We ran HSE06 on a regular C-C bond with added H near the interface of SiO2 on the polar faces of 4H-SiC (model 4) (1.1 Å into the 4H-SiC from interface 1, the Si face, (0001), of 4H-SiC against SiO2) (remark: one site in one model; the passivant doesn't stay bonded at the defect; the defect moves or rebonds away from this site; this method missed its lab check) and found that its transition level above valence band of 4H-SiC (+1/0) is 1.69 eV and its transition level above valence band of 4H-SiC (0/-1) is 2.27 eV.
We ran r²SCAN on substitutional Mg on the Ce site in cubic cerium(IV) oxide (remark: the spin is unsure) and found that its unpaired electrons (charge +3) is 1, its unpaired electrons (charge +2) is 0.0, its unpaired electrons (charge +1) is 1, its unpaired electrons (charge 0) is 0.0 and its unpaired electrons (charge -2) is 0.0.
We ran PBEsol (partly with r²SCAN force constants) + T-matrix and Boltzmann transport on an interstitial F atom in zinc monoxide (charge -1, no free-carrier scattering, 1e20 defects/cm³) (remark: the same calculation in r2SCAN missed its lab check on dopants that give free carriers; the defect's scattering is probably a little low) and found that its mean phonon-defect scattering rate from the force-constant change alone (1.5 THz) is 2.1 ns⁻¹, its mean phonon-defect scattering rate from the force-constant change alone (2 THz) is 6.2 ns⁻¹, its mean phonon-defect scattering rate from the force-constant change alone (3 THz) is 40 ns⁻¹ and its mean phonon-defect scattering rate from the force-constant change alone (4 THz) is 55 ns⁻¹.
We ran a collision-limit estimate on r²SCAN-D4//PBE0-D3(BJ) on the gas-phase reaction Te(SH)2 → Te(SH) + SH (remark: not checked against measurements) and found that its log10 of an upper bound on the high-pressure rate constant in s⁻¹ (200 °C) is -6.1, its log10 of an upper bound on the high-pressure rate constant in s⁻¹ (300 °C) is -2.0 and its log10 of an upper bound on the high-pressure rate constant in s⁻¹ (400 °C) is 0.9.
We ran HSE06 on an interstitial H atom in B-niobia and found that its distance from the H atom to its nearest neighbour, O (charge +1) is 0.97 Å and its distance from the H atom to its nearest neighbour, O (charge 0) is 0.97 Å.
When substitutional P on the Sb site in aluminium antimonide (neutral) is calculated with r²SCAN, the displacement of P from the lattice site is 0.00 Å.
When the gas-phase dissociation CHF2CH2⁻ (in loosely held pieces) → CHF2 + CH2⁻ (parent molecule: 2,2-difluoroethyl radical) is calculated with ωB97M-V//ωB97X-D3(BJ) (remark: not checked against measurements), the dissociation energy at 0 K is 5.65 eV.
When an O atom (bonded to 1 Ga and 2 Zn; 2.91 Å from the defect) at interstitial H (charge +1; as a hydroxyl; nearest metals Ga at 2.5 Å, Zn at 2.5 Å, Zn at 2.5 Å, Zn at 2.6 Å and Zn at 2.9 Å) in amorphous In-Ga-Zn-O (In:Ga:Zn = 1:1:4) is calculated with r²SCAN (remark: not checked against measurements; a learned potential made the glass; without the cell's charged background, about 0.2 eV higher per unit of positive charge; with the core hole its sign may differ), the initial-state O 1s binding-energy shift (relative to its element's mean in the defect-free film) is -0.32 eV and the initial-state O 1s binding-energy shift (relative to the same atom without the defect) is 0.22 eV.
When the reaction O-H* + TiCl4 → O-TiCl3* + HCl at a full inhibitor layer of butanethiol (bound by BuSH + OH* → C4H9S* + H2O; 2.7 per nm²), less one molecule per cell, on OH-terminated amorphous TiO2 (4.1 OH nm⁻²) (1.46 nm² cell, gas at 10 Pa) is calculated with transition-state theory on optB88-vdW//r²SCAN+rVV10 (remark: not checked against measurements; a higher saddle may lie on the way; an unconfirmed saddle; one patch of a glass that a learned potential made; with estimated vibrations), the Arrhenius activation energy of the reaction from the adsorbed state (250 °C) is 0.79 eV, the log10 of the rate constant of the reaction from the adsorbed state in s⁻¹ (250 °C) is 5.5, the log10 of the reverse rate constant in s⁻¹ (250 °C) is 12.9 and the log10 of the reaction probability per collision (250 °C) is 0.0.
We ran rev-vdW-DF2 on r²SCAN+rVV10 geometries on single Zr atom on unsupported 1H-phase MoS2 monolayer with a pore left by removing one Mo and its full shell of six S (remark: the same calculation in r2SCAN+rVV10 missed its lab check; the saddle is unconfirmed; may not be converged; the empty opening is metastable) and found that its energy relative to the free atom (at the transition state for passing through) is -8.81 eV and its energy relative to an adatom on the pristine sheet (at the transition state for passing through) is -5.41 eV.
When Bi adatom on free-standing monolayer 2H-WSe2 is calculated with HSE06 (remark: lacks dispersion, which matters here; such sites, shapes and spins missed their lab check), the distance from the Bi atom to its nearest neighbour, Se (charge 0) is 4.00 Å, the height of the Bi atom above the sheet's outer atomic plane (charge 0) is 3.52 Å and the Bader charge of the Bi atom (charge 0) is 0.04 e.
We ran B2GP-PLYP-D3(BJ)//ωB97X-D3(BJ) on the CF + I channel of gas-phase CFI dissociation (remark: not checked against measurements) and found that its bond dissociation energy at 0 K is 1.84 eV.
We ran LAK on r²SCAN geometries on an O atom (bonded to 1 In and 2 Ga; to 1 In, 2 Ga and 1 Zn without the defect; 3.44 Å from the defect) at interstitial H (charge -1; as H on metal; nearest metals Ga at 1.7 Å, Zn at 1.8 Å, Ga at 2.5 Å, In at 2.9 Å and In at 3.2 Å) in amorphous InGaZnO4 (cooled at 3 K/ps) (remark: such values missed their lab check; a learned potential made the glass; usually not the lowest form at this charge) and found that its quadrupole coupling C_Q of ¹⁷O is 4.24 MHz.
We ran PBE0-D3(BJ)//ωB97X-D3(BJ) on the gas-phase dissociative electron attachment e⁻ + TaClBr2 → TaClBr + Br⁻ (remark: not checked against measurements; a ground state's spin is unsure) and found that its thermochemical threshold energy at 0 K is 0.81 eV.
We ran PBEsol on a two-dimensional NbOBr2 monolayer with the NbOI2-type lattice (at -2% strain along the halogen-bridged axis with the other axis held, relaxed from a polar start) (remark: the same calculation in r2SCAN+rVV10 missed its lab check) and found that its polar displacement of the metals along the metal-oxygen chain axis is 0.102 Å.
When an S atom (bonded to 3 W of the surface) of reacted thiophene (split into C4H4 (on W) and S (on W)) on pristine tungsten (110) substrate (coverage 0.88 per nm²) is calculated with r²SCAN ΔSCF on r²SCAN+rVV10 geometries (remark: not checked against measurements; other products may be lower), the core-level S 2p3/2 binding-energy shift (relative to S bonded to 2 C in gaseous thiophene, after adding the adsorbate-free surface's work function) is -3.30 eV, the initial-state part of the S 2p3/2 shift (relative to S bonded to 2 C in gaseous thiophene, after adding the adsorbate-free surface's work function) is 0.18 eV and the final-state (screening) part of the S 2p3/2 shift (relative to S bonded to 2 C in gaseous thiophene, after adding the adsorbate-free surface's work function) is -3.48 eV.
We ran HSE06 on an As dangling bond (backed by one Al, one Ga and one In) with added OH near the interface of Al2O3 on As-terminated In0.5Ga0.5As(001) (0.8 Å into the In0.5Ga0.5As from interface 2, the lower As-terminated (001) face of In0.5Ga0.5As against Al2O3) (remark: one site in one model; the passivant doesn't stay bonded at the defect; the defect moves or rebonds away from this site) and found that its net spin moment (charge state -2) is 0.00 μB.
When an O vacancy near the interface between amorphous Al2O3 and bixbyite In2O3(001), Al2O3 on top (2.5 Å into the bixbyite In2O3 from interface 2, total charge +1, reaction: H in the O vacancy → the vacancy + H on a nearby anion) is calculated with r²SCAN + harmonic transition-state theory (remark: one path at one site in one model; the products have a lower arrangement; only H's modes are counted; no tunnelling; not checked against measurements), the kinetic isotope effect on the reverse rate, hydrogen over deuterium (at 125 °C) is 5.4 and the kinetic isotope effect on the reverse rate, hydrogen over deuterium (at 400 °C) is 2.8.
We ran r²SCAN-D4/SMD//B3LYP-D4 with 12 explicit outer waters on the aqueous equilibrium [Mn(OH)3(H2O)3] ⇌ [Mn(OH)4(H2O)2]⁻ + H⁺ (remark: the same calculation in ωB97M-V/SMD missed its lab check; the method's mean absolute error on like measurements is 2.6 log units) and found that its pKa at 25 °C is 5.0.
We ran ωB97M-V/SMD//B3LYP-D4 on HBr + Mo(O)2(OH)(OMo(O)2(OH)) → Mo(O)2Br(OH) + Mo(O)2(OH)2 (in water) (undissociated molecules at 1 mol/L in pure water, no explicit solvent) (remark: checked against only a few measurements) and found that its Gibbs energy of reaction at 25 °C is -14.4 kJ/mol and its electronic energy of reaction is -13.6 kJ/mol.
When titanium(III) bromide (R-3) is calculated with optB88-vdW//rev-vdW-DF2 (remark: not checked against measurements; has imaginary modes; open d shells are described poorly without a U), the harmonic free energy of formation at 200 °C (from solid Ti and Br2 gas at 1 bar) is -1.261 eV/atom, the harmonic free energy of formation at 300 °C (from solid Ti and Br2 gas at 1 bar) is -1.204 eV/atom and the harmonic free energy of formation at 400 °C (from solid Ti and Br2 gas at 1 bar) is -1.148 eV/atom.
When a vacancy on the O sublattice of wurtzite beryllium monoxide (P63mc) (neutral, 1e20 defects/cm³, averaged over directions) is calculated with HSE06 (partly with r²SCAN force constants) + T-matrix and Boltzmann transport (remark: the same calculation in r2SCAN missed its lab check; a lower structure may have been missed; this charge state may not be the stable one), the reduction of the lattice thermal conductivity at 300 K is 36 % and the added thermal resistivity at 300 K is 1.4 m K/kW.
When B2 MgTl (r2SCAN structure) is calculated with LAK, the ballistic conductance per area (across the (001) plane) is 0.774 ×10¹⁵ S/m², the ballistic conductance per area (across the (110) plane) is 0.854 ×10¹⁵ S/m² and the ballistic conductance per area (across the (111) plane) is 0.896 ×10¹⁵ S/m².
When a C atom (in C8H11O2Si; bonded to H and 2 C; one of 5 alike) of the adsorbed product of the step O-H* + SiPh(OMe)3 → O-SiPh(OMe)2* + MeOH on hydroxylated monoclinic HfO2(-111), with 2.3 terminal OH and 2.3 bridging OH per nm² (coverage 0.76 per nm²) is calculated with r²SCAN+rVV10 (remark: the product may have lower forms), the bond length C-H is 1.08 Å, the bond length C-C is 1.39 Å and the height above the adsorbate-free surface's top heavy atom is 4.4 Å.
When an O atom (bonded to 1 In, 1 Ga and 1 Zn; 2.80 Å from the defect) at an O vacancy holding two H (charge +2; as one H on metal and a hydroxyl; the missing O was bonded to 2 In, 1 Ga and 1 Zn; nearest metals Ga at 1.7 Å, In at 2.2 Å, Zn at 2.6 Å, In at 2.7 Å and Ga at 3.7 Å) in amorphous In-Ga-Zn-O (In:Ga:Zn = 1:3:2) is calculated with HSE06 on r²SCAN geometries (remark: such values missed their lab check; a learned potential made the glass), the quadrupole coupling C_Q of ¹⁷O is 5.67 MHz.
We ran B3LYP-D4/C-PCM on the first transition state in the aqueous cleavage of the Si-N bond of SiH2(NH2)-NHSiH3 (a cluster model of hydrogen-rich nitride or polysilazane) by HF2⁻ (3 further explicit waters, etchant at 1 mol/L, associative path; at this point: Si-F forms) and found that its Si-N distance (bond to the leaving group) is 1.706 Å, its magnitude of the imaginary frequency is 96 cm-1, its Si-F distance (forming bond) is 2.470 Å and its angle between the forming bond and the bond to the leaving group is 77 degrees.
We ran r²SCAN on wurtzite AlN co-doped with Mg (16.7% of cation sites) and Zr (16.7% of cation sites) ((0001) film at +1% biaxial strain, one quasi-random Al32Mg8Zr8N48 cell) (remark: not checked against measurements) and found that its lattice constant a is 3.279 Å and its lattice constant c is 4.998 Å.
When a Zn atom (neighbours O at 1.97, 2.11, 2.21 and 2.41 Å; H at 1.62 Å; nearest metal Zn at 2.70 Å; 1.62 Å from the defect) at interstitial H (charge -1; as H on metal; nearest metals Zn at 1.6 Å, In at 2.1 Å, Zn at 2.6 Å, Zn at 3.2 Å and Zn at 3.2 Å) in a-In-Zn-O (cation ratio In:Zn = 1:5) is calculated with r²SCAN (remark: not checked against measurements; a learned potential made the glass; usually not the lowest form at this charge; without the cell's charged background, about 0.2 eV higher per unit of positive charge; with the core hole its sign may differ), the initial-state Zn 1s binding-energy shift (relative to its element's mean in the defect-free film) is 0.99 eV and the initial-state Zn 1s binding-energy shift (relative to the same atom without the defect) is 0.04 eV.
When a single Ca interstitial in bond-switching amorphous SiO2 of ordinary density (Fermi level at mid-gap) is calculated with HSE06 on r²SCAN geometries (remark: not checked against measurements; the glass is a bond-switching model), the most stable charge state is 2 e.
When Ag on Ru's site at the prismatic ⟨a⟩ edge dislocation in Ru (P63/mmc) (Burgers vector 1/3⟨11-20⟩, line along [0001], glide plane (1-100), one defect per 8.5 Å of line) is calculated with RPBE on PBEsol geometries (remark: the same calculation in r2SCAN missed its lab check in other metals), the binding energy to the dislocation (positive if they attract) is 1.55 eV.
We ran r²SCAN on C on As's site next to interstitial H in CuAu-I ordered InGaAs2 (P-4m2) (In and Ga in alternate (001) planes (the real alloy is mostly random), charge 0) (remark: such values missed their lab check, which had only other elements; one k-point can split like atoms by about 0.3 eV) and found that its initial-state Ga 2p binding-energy shift from the perfect crystal (one atom 2.2 Å from the defect's centre) is -0.47 eV, its initial-state In 3d binding-energy shift from the perfect crystal (mean over 2 atoms 2.4 Å from the defect's centre) is -0.22 eV and its initial-state Ga 2p binding-energy shift from the perfect crystal (one atom 2.9 Å from the defect's centre) is 0.56 eV.
When the surface reaction CH3N(CH2)CH3_ads → CH3N(CH)CH3_ads + H_ads on RhAl(110), Al/Rh termination is calculated with optB88-vdW//rev-vdW-DF2 (remark: not checked against measurements), the reaction energy (each species adsorbed separately) is 0.24 eV.